Relaxed structures from a DFT study of an O vacancy near the interface of HfO2 on Ge(001)

They can include metastable forms and reference structures, such as a clean host or a free molecule. Learned potentials proposed many of the starting structures, and made any amorphous part.

A periodic cell (Ge176H8Hf74O171, charge +2, net moment 2 μB), relaxed in HSE06:
429
Lattice="11.3521 11.3521 0 -11.3521 11.3521 0 -0.0988 -0.4446 27.7928" pbc="T T T"
Ge -0.602 3.123 0.536
Ge -5.331 7.82 0.515
Ge 5.802 7.943 0.512
Ge -0.291 8.832 0.461
Ge 0.404 13.842 0.515
Ge -0.175 20.303 0.496
Ge 2.675 11.395 0.615
Ge 8.695 11.389 0.615
Ge -3.282 16.85 0.592
Ge 3.17 4.943 0.702
Ge -3.025 5.444 0.726
Ge -2.614 11.34 0.697
Ge 5.139 14.612 0.726
Ge 3.352 16.364 0.721
Ge -6.448 14.468 0.775
Ge -1.528 18.431 1.641
Ge -4.316 9.815 1.724
Ge 7.057 9.797 1.686
Ge -9.732 10.277 1.726
Ge -1.502 7.109 1.786
Ge -7.611 12.437 1.755
Ge 1.215 4.188 1.932
Ge 4.122 6.884 1.929
Ge 1.275 9.942 1.988
Ge 4.207 12.729 1.95
Ge 1.483 15.472 1.987
Ge 4.248 18.277 1.97
Ge -1.467 1.468 2.14
Ge -1.28 12.792 2.061
Ge -4.541 15.402 2.076
Ge 6.905 15.488 2.158
Ge -5.847 11.28 3.117
Ge -0.09 16.997 3.141
Ge 8.467 8.432 3.224
Ge 5.659 11.225 3.215
Ge 2.749 19.888 3.167
Ge 2.612 2.651 3.337
Ge -0.103 5.705 3.299
Ge 2.74 8.431 3.275
Ge -2.92 8.477 3.29
Ge -11.303 11.301 3.367
Ge -2.897 14.124 3.358
Ge 5.556 5.611 3.464
Ge -0.021 11.303 3.523
Ge 2.786 14.037 3.471
Ge 8.385 14.121 3.509
Ge 5.608 16.995 3.537
Ge -4.356 12.618 4.634
Ge 1.358 18.396 4.586
Ge 4.081 4.132 4.726
Ge 1.34 7.05 4.743
Ge 7.039 7.074 4.739
Ge -7.139 9.855 4.665
Ge 4.209 9.853 4.68
Ge 9.873 9.867 4.666
Ge -1.467 15.613 4.694
Ge -1.498 4.272 4.78
Ge -4.29 7.097 4.819
Ge -1.511 9.85 4.782
Ge 6.993 12.611 4.781
Ge 4.185 15.506 4.839
Ge 1.309 1.361 4.895
Ge 1.395 12.693 4.92
Ge -2.947 11.284 6.142
Ge -5.754 14.081 6.074
Ge -2.885 17.008 6.143
Ge 2.732 16.988 6.105
Ge -0.047 19.79 6.061
Ge -0.091 2.836 6.226
Ge 2.741 5.604 6.15
Ge -2.886 5.669 6.228
Ge -0.065 8.444 6.178
Ge -5.748 8.501 6.176
Ge 5.615 8.469 6.162
Ge 2.848 11.243 6.222
Ge -8.534 11.266 6.16
Ge 8.473 11.256 6.153
Ge 5.623 14.076 6.198
Ge -0.075 14.181 6.18
Ge -1.511 12.719 7.547
Ge -4.329 15.534 7.496
Ge 4.165 18.385 7.526
Ge 1.359 21.186 7.518
Ge -1.509 1.368 7.583
Ge -4.309 4.183 7.574
Ge 1.36 4.239 7.626
Ge 4.171 7.028 7.553
Ge -1.45 7.056 7.646
Ge 1.371 9.837 7.588
Ge -4.308 9.887 7.6
Ge 7.059 9.87 7.584
Ge -7.115 12.699 7.574
Ge 4.245 12.686 7.641
Ge 1.368 15.592 7.581
Ge -1.444 18.415 7.553
Ge -0.049 -0.08 8.935
Ge -5.764 5.611 8.941
Ge 5.609 5.601 8.938
Ge -2.88 2.812 9.017
Ge 2.825 2.802 8.978
Ge 2.766 8.423 9.023
Ge -2.863 8.505 9.033
Ge 8.511 8.488 8.996
Ge -5.703 11.295 9.009
Ge -0.065 11.283 8.952
Ge 5.68 11.276 9.04
Ge 2.804 14.149 8.983
Ge -2.895 14.167 8.962
Ge -0.044 17.002 8.99
Ge 2.75 19.776 8.959
Ge -0.035 5.645 9.063
Ge 1.374 1.352 10.305
Ge -4.326 7.033 10.322
Ge 7.055 7.032 10.307
Ge -7.165 9.836 10.327
Ge 1.373 12.696 10.325
Ge -1.435 4.207 10.449
Ge 4.215 4.231 10.444
Ge 4.212 9.849 10.391
Ge -4.275 12.737 10.391
Ge 7.107 12.718 10.431
Ge -1.425 15.556 10.384
Ge 4.206 15.577 10.428
Ge 1.343 18.411 10.444
Ge 1.343 7.066 10.515
Ge -1.421 9.904 10.488
Ge 9.938 9.901 10.463
Ge -5.774 8.396 11.729
Ge -8.57 11.281 11.688
Ge -2.848 17.037 11.723
Ge 0.023 2.731 11.794
Ge -2.881 5.708 11.771
Ge 5.645 8.411 11.754
Ge 2.772 11.292 11.758
Ge -5.696 14.118 11.812
Ge 0.015 14.087 11.774
Ge 5.662 14.13 11.796
Ge 2.752 5.623 11.901
Ge -2.813 11.401 11.855
Ge 8.593 11.395 11.893
Ge 2.716 16.951 11.851
Ge -0.002 19.847 11.945
Ge -0.025 8.509 12.01
Ge -4.377 9.95 13.019
Ge -4.118 4.099 13.135
Ge 7.049 9.95 13.081
Ge -7.226 12.705 13.114
Ge 4.17 12.742 13.14
Ge -4.105 15.463 13.108
Ge -7.18 6.978 13.222
Ge 1.313 4.179 13.286
Ge 4.209 7.047 13.251
Ge -9.87 9.973 13.292
Ge -1.347 12.769 13.338
Ge 1.322 15.522 13.284
Ge -1.45 18.372 13.294
Ge -1.276 1.392 13.409
Ge -1.531 7.071 13.374
Ge 1.469 9.965 13.38
Ge -5.453 17.026 14.306
Ge -5.517 5.609 14.352
Ge -5.899 11.18 14.433
Ge 5.524 11.238 14.45
Ge -0.562 5.145 14.506
Ge -3.329 8.411 14.546
Ge 8.23 8.388 14.503
Ge -0.554 16.47 14.499
Ge 2.661 2.591 14.616
Ge -2.254 3.325 14.566
Ge -8.197 8.745 14.588
Ge -2.267 14.678 14.559
O -4.639 7.163 14.724
O 6.867 7.194 14.72
Ge 3.255 8.833 14.658
Ge 2.663 13.939 14.663
Ge 0.258 11.59 14.827
Ge -10.977 11.527 14.883
O -6.975 9.967 15.26
O 4.407 10.102 15.264
O 1.514 12.761 15.483
H -5.089 11.851 15.558
H 6.324 11.945 15.558
O -9.74 12.738 15.577
O -7.524 14.475 15.753
H -0.106 5.422 15.933
H -0.081 16.737 15.91
O -5.43 16.573 16.027
O -5.526 5.212 16.086
O 3.567 14.127 16.148
O 8.134 8.801 16.241
O -3.815 8.94 16.185
O 2.566 19.74 16.179
O -2.668 3.05 16.265
O 3.146 5.709 16.309
O 2.812 8.41 16.255
O 11.026 10.827 16.298
O -0.498 11.074 16.293
O -2.673 14.354 16.25
O 3.037 16.88 16.341
O -2.9 5.996 16.692
O -2.773 17.243 16.698
Hf -4.788 7.13 16.897
Hf 6.744 7.079 16.852
O -0.005 19.189 16.998
O 5.276 8.236 17.177
O -6.49 7.932 17.349
Hf 4.096 4.369 17.354
O 0.468 8.047 17.412
O 2.156 10.645 17.408
O -7.064 11.944 17.375
Hf 1.92 18.168 17.394
Hf -3.776 4.229 17.495
Hf 2.136 6.94 17.533
Hf -7.3 9.738 17.535
O -9.231 10.556 17.522
O 8.119 11.836 17.476
O 4.421 11.903 17.52
O -5.53 14.372 17.486
O 5.837 14.408 17.544
Hf -3.805 15.506 17.472
O -1.629 8.848 17.565
O -3.281 11.847 17.556
Hf 2.521 12.633 17.644
Hf 4.026 15.68 17.556
Hf 4.079 9.731 17.779
O 2.303 3.223 17.877
O 0.358 5.7 17.938
Hf 0.223 9.981 17.925
Hf -8.953 12.532 17.855
O 0.364 16.915 17.894
Hf 0.342 20.964 17.942
Hf -1.386 6.905 18.018
Hf -5.177 12.469 18.002
Hf -3.255 9.844 18.096
Hf 8.108 9.823 18.092
Hf 6.299 12.525 18.103
O -5.339 10.282 18.16
O 2.235 14.621 18.153
Hf -1.395 17.932 18.213
Hf -1.566 1.429 18.426
O 6.229 10.35 18.391
O -5.39 17 18.366
O -5.334 5.59 18.455
O 7.833 7.702 18.542
Hf -1.626 12.856 18.537
O -3.668 7.733 18.559
O 0.497 12.38 18.552
O 0.501 1.125 18.662
O 9.943 10.665 18.652
O -0.836 3.381 18.815
O 2.876 8.285 18.846
O 2.923 5.478 18.855
O 8.047 13.987 18.908
O -3.319 14.061 18.946
O -0.846 14.736 18.894
O 2.907 16.986 18.887
O 1.922 19.599 18.868
O -2.762 5.23 19.019
O -1.491 10.798 19.043
O -2.944 16.564 18.988
Hf 0.998 4.185 19.075
O -1.036 19.654 19.218
Hf 0.924 15.569 19.326
O -7.429 9.825 19.58
O 2.916 12.468 19.748
O 0.977 10.065 19.846
O 4.208 10.11 19.824
O -5.639 12.282 19.899
O -8.519 12.379 19.887
O 4.295 15.024 19.907
Hf -4.388 6.419 19.97
O -1.082 7.111 19.965
O 5.969 12.358 20.044
O -7.051 14.971 19.971
Hf -4.452 17.799 19.953
O 0.673 21.545 20.01
O -3.695 10.177 20.103
O 8.046 10.015 20.169
O -0.936 17.124 20.176
Hf -2.257 3.787 20.411
O -1.397 1.453 20.493
Hf -2.207 15.304 20.458
O -5.323 8.118 20.563
O 6.087 8.158 20.594
Hf -5.666 10.19 20.565
Hf 1.075 12.074 20.564
O -1.486 12.877 20.599
O 1.265 2.898 20.677
Hf -8.942 8.997 20.712
Hf -1.397 20.966 20.674
Hf 0.94 0.857 20.773
Hf 3.477 5.328 20.827
Hf 2.67 9.068 20.756
Hf 6.034 10.255 20.79
O 1.168 14.094 20.85
Hf 3.512 16.726 20.849
O 1.329 5.478 20.873
Hf 4.446 13.343 20.922
Hf -6.938 13.35 21.009
O 1.393 16.65 21.047
Hf -2.011 10.682 21.078
O -3.503 5.173 21.303
O -3.401 16.78 21.347
O 5.45 5.698 21.435
O 3.436 7.248 21.356
O 3.372 18.656 21.371
O -0.807 4.544 21.534
O -5.902 5.756 21.51
Hf -0.276 6.715 21.68
O -1.928 19.471 21.924
O -1.802 8.982 22.046
O -7.173 9.497 22.043
O 2.054 10.813 21.979
O -0.84 15.312 22.038
Hf -0.419 17.815 22.025
O 0.736 19.581 22.028
O 0.965 8.281 22.096
O -9.428 10.754 22.065
O -3.269 14.414 22.097
O -3.041 2.947 22.25
O 4.187 9.438 22.21
O 10.686 10.849 22.201
O -0.368 11.356 22.219
O -5.964 11.627 22.273
Hf 0.947 3.889 22.433
Hf -6.135 7.691 22.407
Hf 5.182 7.678 22.439
O 7.917 11.388 22.431
O 5.33 11.611 22.379
O -3.094 11.729 22.378
Hf 9.375 12.6 22.445
O 3.205 13.129 22.532
O 5.472 14.383 22.49
O 2.957 4.356 22.553
O -8.246 12.995 22.57
O -6.054 14.456 22.626
Hf 1.177 15.143 22.637
O 3.194 15.712 22.58
Hf -4.557 15.842 22.746
O 0.118 1.955 22.794
O -4.611 9.244 22.795
Hf -4.514 4.405 22.855
O 6.732 9.129 22.882
Hf -1.633 13.351 22.852
O -1.749 6.614 23.096
Hf 0.535 9.843 23.32
Hf -7.736 11.118 23.254
O 6.749 6.6 23.426
O -4.46 6.656 23.373
Hf 3.561 11.184 23.356
Hf 0.619 21.09 23.449
O 0.774 16.988 23.549
O 0.464 5.555 23.637
Hf -2.892 8.273 23.629
O 0.334 13.491 23.573
O -1.78 17.633 23.56
Hf -4.456 11.185 23.749
Hf -2.975 19.419 23.753
Hf 6.645 11.031 23.972
Hf -7.556 14.507 24.035
Hf 3.985 14.49 23.98
O -8.848 9.631 24.271
O 2.32 9.784 24.306
O -6.643 7.417 24.358
O 4.569 7.424 24.353
O 1.689 3.351 24.526
O -0.976 9.068 24.506
O -1.943 14.704 24.519
O -1.001 20.335 24.465
O -2.167 12.291 24.613
O 9.538 12.406 24.582
O 5.323 15.981 24.605
O -6.286 10.446 24.738
O 2.032 14.988 24.691
O -1.205 3.408 24.82
O -3.498 4.402 24.809
Hf -1.599 5.489 24.76
O 4.886 10.364 24.756
O 6.896 12.923 24.829
O -4.133 15.838 24.765
Hf 0.248 1.943 24.903
O 4.642 4.706 24.918
O -3.341 9.905 24.91
O -11.022 11.215 24.942
O 3.203 12.698 24.945
O 8.049 9.88 24.956
O -7.754 12.559 25.033
O -4.76 12.83 24.956
O 0.276 11.256 25.078
Hf 5.969 6.223 25.345
Hf -5.021 6.279 25.31
Hf 1.212 13.038 25.337
Hf -2.107 16.636 25.252
O -3.001 6.948 25.368
Hf 1.512 5.634 25.457
Hf 1.415 16.908 25.516
O -3.309 18.308 25.539
Hf -2.928 2.452 25.637
Hf -7.723 8.578 25.612
Hf 3.599 8.811 25.585
Hf -1.579 10.637 25.633
Hf 9.794 10.576 25.622
Hf -3.178 13.682 25.749
O 2.184 7.397 25.762
O 2.161 18.708 25.861
O -0.281 5.762 26.199
Ge -6.804 11.498 26.168
O -0.383 16.926 26.205
O -6.024 7.63 26.668
O 5.17 7.784 26.663
O -0.12 13.842 26.667
O -0.128 1.917 26.87
O 2.5 4.668 26.867
H 0.257 7.98 26.944
O -7.682 10.153 26.924
O 8.543 11.931 26.909
O 2.684 16.171 26.904
H 0.176 19.372 26.913
O -2.832 11.935 27.028
O -2.845 15.395 27.015
H 5.544 13.829 27.1
H -6.027 13.969 27.104
O 3.279 9.893 27.243
O -2.278 3.602 27.558
O -4.406 5.937 27.561
O -1.497 9.769 27.608
O 9.888 9.836 27.598
O 1.551 12.225 27.589
O -4.753 17.367 27.636

A periodic cell (Ge176H8Hf74O171, charge +1, net moment 1 μB), relaxed in HSE06:
429
Lattice="11.3521 11.3521 0 -11.3521 11.3521 0 -0.0988 -0.4446 27.7928" pbc="T T T"
Ge -0.598 3.128 0.535
Ge -5.336 7.819 0.496
Ge 5.803 7.945 0.507
Ge -0.271 8.806 0.478
Ge 0.386 13.835 0.512
Ge -0.161 20.313 0.485
Ge 2.669 11.396 0.611
Ge 8.7 11.392 0.614
Ge -3.283 16.851 0.589
Ge 3.164 4.962 0.723
Ge -3.026 5.443 0.725
Ge -2.597 11.3 0.702
Ge 5.133 14.614 0.725
Ge 3.341 16.362 0.713
Ge -6.455 14.504 0.774
Ge -1.525 18.438 1.629
Ge -4.323 9.807 1.716
Ge 7.058 9.799 1.681
Ge -9.707 10.303 1.692
Ge -7.596 12.479 1.748
Ge -1.505 7.101 1.797
Ge 1.21 4.196 1.944
Ge 4.119 6.903 1.935
Ge 4.203 12.728 1.947
Ge 1.278 9.943 1.997
Ge 1.47 15.471 1.978
Ge 4.244 18.28 1.956
Ge -1.462 1.471 2.139
Ge -1.289 12.781 2.062
Ge -4.548 15.416 2.081
Ge 6.903 15.487 2.155
Ge -8.604 8.547 3.147
Ge -5.846 11.291 3.104
Ge -0.094 17.004 3.135
Ge 8.47 8.437 3.218
Ge 5.659 11.226 3.212
Ge 2.613 2.66 3.346
Ge -0.111 5.703 3.31
Ge 2.744 8.442 3.286
Ge -2.928 8.476 3.287
Ge -11.291 11.301 3.354
Ge -2.903 14.128 3.353
Ge 5.555 5.627 3.468
Ge -0.023 11.303 3.527
Ge 2.778 14.037 3.463
Ge 8.385 14.121 3.505
Ge 5.602 16.998 3.527
Ge -4.36 12.622 4.63
Ge 1.359 18.406 4.573
Ge 4.078 4.145 4.728
Ge 1.338 7.054 4.744
Ge 7.041 7.086 4.74
Ge -7.141 9.863 4.651
Ge 4.21 9.861 4.687
Ge 9.877 9.876 4.656
Ge -1.469 15.616 4.686
Ge -1.505 4.272 4.786
Ge -4.296 7.095 4.815
Ge -1.517 9.849 4.779
Ge 6.992 12.614 4.778
Ge 4.179 15.508 4.829
Ge 1.305 1.365 4.893
Ge 1.393 12.696 4.92
Ge -2.95 11.289 6.137
Ge 8.474 11.259 6.148
Ge -5.757 14.086 6.069
Ge -2.886 17.011 6.138
Ge 2.728 16.995 6.095
Ge -0.047 19.794 6.053
Ge -0.095 2.836 6.228
Ge 2.74 5.612 6.154
Ge -2.894 5.67 6.228
Ge -0.069 8.446 6.177
Ge -5.753 8.507 6.167
Ge 5.617 8.477 6.165
Ge 2.846 11.25 6.225
Ge -8.536 11.269 6.153
Ge 5.618 14.08 6.191
Ge -0.078 14.186 6.176
Ge -1.514 12.723 7.542
Ge -4.331 15.537 7.491
Ge -1.444 18.418 7.546
Ge 4.162 18.389 7.518
Ge 1.358 21.189 7.512
Ge -1.513 1.37 7.583
Ge -4.316 4.185 7.573
Ge 1.357 4.242 7.623
Ge 4.17 7.036 7.553
Ge -1.455 7.058 7.643
Ge 1.368 9.84 7.586
Ge -4.311 9.89 7.593
Ge 7.061 9.878 7.583
Ge -7.118 12.702 7.567
Ge 4.244 12.693 7.641
Ge 1.367 15.599 7.575
Ge -0.05 -0.079 8.932
Ge -5.77 5.616 8.937
Ge 5.608 5.604 8.935
Ge -0.068 11.288 8.949
Ge -2.885 2.814 9.016
Ge 2.821 2.804 8.973
Ge 2.763 8.428 9.022
Ge -2.868 8.509 9.027
Ge 8.512 8.492 8.992
Ge -5.706 11.298 9.003
Ge 5.679 11.281 9.038
Ge -2.897 14.17 8.958
Ge 2.8 14.156 8.979
Ge -0.046 17.006 8.985
Ge 2.747 19.778 8.954
Ge -0.038 5.647 9.061
Ge 1.372 1.353 10.302
Ge -4.329 7.038 10.317
Ge 7.055 7.037 10.301
Ge -7.166 9.838 10.323
Ge 1.37 12.7 10.321
Ge -1.438 4.209 10.445
Ge 4.211 4.232 10.438
Ge 4.211 9.853 10.388
Ge -4.277 12.738 10.386
Ge 7.104 12.721 10.431
Ge -1.426 15.559 10.379
Ge 4.201 15.582 10.426
Ge 1.341 18.413 10.441
Ge 1.34 7.068 10.511
Ge -1.425 9.907 10.483
Ge 9.937 9.903 10.461
Ge -5.776 8.399 11.728
Ge -8.571 11.281 11.684
Ge -2.849 17.042 11.716
Ge 0.019 2.731 11.79
Ge -2.883 5.713 11.764
Ge 5.643 8.412 11.75
Ge 2.771 11.297 11.752
Ge -5.701 14.118 11.804
Ge 0.013 14.089 11.771
Ge 5.657 14.134 11.793
Ge 2.749 5.623 11.897
Ge -2.817 11.402 11.851
Ge 8.591 11.396 11.891
Ge 2.712 16.954 11.851
Ge -0.003 19.848 11.943
Ge -0.029 8.512 12.005
Ge -4.379 9.952 13.02
Ge -4.123 4.106 13.126
Ge 7.047 9.949 13.079
Ge -7.229 12.705 13.11
Ge 4.166 12.745 13.137
Ge -4.111 15.467 13.093
Ge -7.182 6.981 13.219
Ge 4.208 7.047 13.247
Ge 1.309 4.179 13.282
Ge -9.871 9.973 13.289
Ge -1.35 12.769 13.334
Ge 1.318 15.524 13.284
Ge -1.451 18.372 13.291
Ge -1.279 1.392 13.406
Ge -1.534 7.075 13.37
Ge 1.467 9.968 13.371
Ge -5.519 5.613 14.349
Ge -5.455 17.024 14.302
Ge -5.901 11.184 14.432
Ge 5.52 11.239 14.444
Ge -0.567 5.146 14.5
Ge -3.329 8.415 14.549
Ge 8.229 8.385 14.5
Ge -2.279 14.679 14.544
Ge -0.562 16.467 14.499
Ge 2.656 2.59 14.612
Ge -2.261 3.329 14.554
Ge -8.199 8.746 14.587
Ge 3.25 8.832 14.65
O -4.641 7.167 14.72
O 6.869 7.189 14.713
Ge 2.657 13.939 14.662
Ge 0.256 11.586 14.822
Ge -10.979 11.524 14.881
O -6.978 9.97 15.255
O 4.401 10.103 15.255
O 1.507 12.761 15.477
H -5.091 11.857 15.555
H 6.32 11.946 15.552
O -9.745 12.738 15.568
O -7.524 14.478 15.739
H -0.113 5.422 15.928
H -0.088 16.725 15.912
O -5.429 16.567 16.019
O -5.529 5.214 16.08
O 3.566 14.123 16.142
O -2.686 3.055 16.246
O 2.801 8.404 16.241
O 8.138 8.795 16.236
O -3.81 8.938 16.187
O -2.705 14.353 16.225
O 2.565 19.734 16.173
O 3.148 5.705 16.305
O -0.496 11.056 16.283
O 3.033 16.876 16.337
O -0.324 22.169 16.292
O -2.902 5.997 16.688
O -2.773 17.238 16.693
Hf 6.744 7.073 16.849
Hf -4.786 7.129 16.897
O 0 19.183 16.996
O 5.273 8.232 17.153
O -6.49 7.932 17.342
Hf 4.091 4.361 17.354
O 0.47 8.045 17.424
O 2.159 10.642 17.4
O -7.06 11.948 17.381
Hf 1.919 18.165 17.396
Hf -3.779 4.228 17.494
Hf 2.138 6.935 17.53
Hf -7.293 9.74 17.536
O -9.228 10.553 17.513
O 8.129 11.835 17.473
O 4.422 11.905 17.514
O -5.541 14.366 17.482
O 5.834 14.405 17.539
Hf -3.816 15.499 17.467
O -1.63 8.849 17.57
O -3.273 11.838 17.569
Hf 2.523 12.624 17.647
Hf 4.022 15.675 17.553
Hf 4.088 9.729 17.771
O 2.301 3.216 17.867
O 0.356 5.695 17.927
Hf 0.219 9.979 17.929
Hf -8.951 12.525 17.865
O 0.362 16.905 17.888
Hf 0.349 20.958 17.945
Hf -1.386 6.902 18.019
Hf -5.171 12.467 18.02
Hf -3.258 9.837 18.116
Hf 8.112 9.819 18.088
O -5.335 10.283 18.139
Hf 6.306 12.521 18.1
O 2.227 14.614 18.146
Hf -1.398 17.923 18.21
Hf -1.561 1.423 18.433
O -5.334 5.587 18.448
O 6.233 10.348 18.356
O -5.394 16.996 18.358
O 7.828 7.696 18.536
O -3.671 7.731 18.562
O 0.486 12.364 18.557
Hf -1.637 12.839 18.566
O 0.5 1.117 18.662
O 9.947 10.66 18.652
O -0.839 3.378 18.801
O 2.897 8.274 18.833
O 2.92 5.469 18.851
O 8.042 13.986 18.899
O -3.341 14.051 18.935
O -0.86 14.722 18.891
O 2.91 16.981 18.881
O 1.924 19.598 18.868
O -2.762 5.227 19.015
O -2.951 16.554 18.983
Hf 0.996 4.18 19.069
O -1.49 10.782 19.077
O -1.041 19.648 19.207
Hf 0.912 15.554 19.32
O -7.431 9.822 19.578
O 2.918 12.46 19.742
O 1.007 10.053 19.83
O 4.223 10.104 19.812
O -5.648 12.266 19.912
O -8.52 12.369 19.883
O 4.291 15.013 19.899
Hf -4.396 6.415 19.972
O -1.084 7.103 19.963
O 5.972 12.345 20.04
O -7.057 14.958 19.969
Hf -4.455 17.79 19.951
O 0.676 21.542 20.01
O -3.717 10.189 20.118
O 8.045 10.013 20.164
O -0.941 17.117 20.166
Hf -2.257 3.781 20.407
O -1.41 1.465 20.492
Hf -2.22 15.295 20.461
O -5.334 8.11 20.558
O 6.089 8.151 20.588
Hf -5.689 10.181 20.592
Hf 1.082 12.053 20.567
O -1.537 12.884 20.616
O 1.254 2.893 20.666
Hf -8.938 8.998 20.728
Hf 2.684 9.058 20.742
Hf -1.396 20.956 20.669
Hf 0.957 0.851 20.787
Hf 3.476 5.311 20.83
Hf 6.039 10.248 20.807
O 1.151 14.076 20.84
Hf 3.507 16.718 20.842
O 1.327 5.47 20.864
Hf 4.448 13.334 20.919
Hf -6.942 13.344 21.028
O 1.388 16.633 21.034
Hf -2.044 10.689 21.115
O -3.509 5.161 21.294
O 3.436 7.238 21.35
O -3.403 16.777 21.347
O 5.448 5.689 21.427
O 3.359 18.644 21.37
O -0.806 4.536 21.525
O -5.909 5.746 21.501
Hf -0.273 6.701 21.675
O -1.941 19.465 21.913
O -1.803 8.977 22.046
O 2.066 10.799 21.969
O -0.848 15.313 22.031
Hf -0.434 17.805 22.021
O 0.716 19.575 22.012
O 0.971 8.265 22.074
O -7.181 9.483 22.051
O -9.435 10.752 22.072
O -3.283 14.413 22.089
O 4.203 9.439 22.19
O 10.673 10.849 22.189
O -0.351 11.334 22.188
O -3.042 2.945 22.251
O -5.993 11.621 22.29
Hf 0.955 3.88 22.431
Hf -6.147 7.68 22.413
Hf 5.178 7.673 22.429
O 7.905 11.396 22.425
O 5.325 11.615 22.38
Hf 9.374 12.597 22.443
O 2.954 4.344 22.548
O -3.087 11.716 22.468
O -8.283 13.002 22.542
O 3.199 13.12 22.522
O 5.466 14.377 22.481
O -6.062 14.442 22.635
Hf 1.17 15.134 22.626
O 3.187 15.704 22.573
Hf -4.568 15.833 22.748
O 0.118 1.949 22.795
O -4.608 9.215 22.787
Hf -4.515 4.395 22.852
O 6.725 9.143 22.865
Hf -1.653 13.357 22.873
O -1.749 6.606 23.086
Hf 0.545 9.822 23.299
Hf -7.757 11.137 23.331
O -4.452 6.633 23.361
O 6.74 6.616 23.411
Hf 3.561 11.175 23.354
Hf 0.605 21.081 23.439
O 0.762 16.976 23.535
O 0.464 5.547 23.629
Hf -2.892 8.264 23.627
O 0.333 13.477 23.556
O -1.788 17.64 23.559
Hf 8.364 8.069 23.747
Hf -4.535 11.143 23.78
Hf 6.641 11.038 23.973
Hf 3.975 14.483 23.973
Hf -7.566 14.455 24.059
O -8.883 9.6 24.242
O 4.556 7.421 24.341
O 2.341 9.74 24.27
O -6.633 7.364 24.35
O 1.683 3.353 24.534
O -0.953 9.04 24.494
O -1.959 14.723 24.504
O -1.018 20.333 24.459
O 9.532 12.403 24.58
O 5.323 15.955 24.604
O -6.316 10.381 24.736
O -1.986 12.308 24.672
O 2.022 14.975 24.68
O -4.148 15.893 24.749
O -1.202 3.403 24.82
O -3.495 4.393 24.805
Hf -1.598 5.485 24.753
O 4.886 10.362 24.755
O 6.892 12.926 24.831
Hf 0.25 1.935 24.903
O 4.618 4.695 24.928
O -3.309 9.916 24.898
O -11.032 11.208 24.936
O 3.188 12.684 24.936
O -4.613 12.852 24.889
O 8.038 9.884 24.953
O -7.719 12.542 24.984
O 0.343 11.203 25.073
Hf 5.95 6.214 25.331
Hf -5.031 6.269 25.295
Hf 1.197 13.021 25.322
Hf -2.134 16.648 25.25
O -3 6.945 25.36
Hf 1.519 5.618 25.453
Hf 1.399 16.9 25.506
O -3.322 18.329 25.535
Hf -2.927 2.455 25.634
Hf -7.741 8.585 25.592
Hf 3.594 8.8 25.582
Hf -1.536 10.603 25.631
Hf 9.787 10.573 25.617
O 2.186 7.384 25.77
Hf -3.081 13.625 25.784
O 2.143 18.682 25.829
O -0.278 5.756 26.189
O -0.401 16.922 26.2
Ge -6.718 11.441 26.362
O -6.016 7.62 26.651
O 5.162 7.782 26.662
O -0.161 13.805 26.66
O -0.128 1.916 26.872
O 2.475 4.671 26.893
O -7.791 10.053 26.91
O 8.539 11.932 26.909
O 2.665 16.144 26.897
H 0.183 19.374 26.902
H 0.292 7.944 26.971
O -2.794 11.886 27.035
O -2.847 15.396 27.014
H 5.538 13.826 27.1
H -6.041 14.045 27.111
O 3.261 9.897 27.231
O -2.276 3.604 27.559
O -4.403 5.932 27.562
O -1.472 9.735 27.618
O 9.888 9.838 27.595
O 1.544 12.229 27.593
O -4.754 17.37 27.638
